According to r2SCAN+rVV10 + harmonic transition-state theory on rescaled rev-vdW-DF2 geometries and vibrations, outward diffusion of N at the Rh(100) surface (1.7 N atoms/nm², from its most stable site up to 2.15 Å deep to that on the surface) has a lg(k/s⁻¹) at 200 °C of 12.2, a lg(k/s⁻¹) at 300 °C of 12.3 and a lg(k/s⁻¹) at 400 °C of 12.5. At the scalar-relativistic LDA level, an isolated pair of neutral S and Pb atoms (lowest electronic state found, head-on collision, by centre-of-mass energy) (remark: not checked against measurements) shows a minimum interatomic separation R_min in a collision at 300 eV of 0.851 angstrom, a minimum interatomic separation R_min in a collision at 1000 eV of 0.613 angstrom and a minimum interatomic separation R_min in a collision at 3000 eV of 0.4274 angstrom.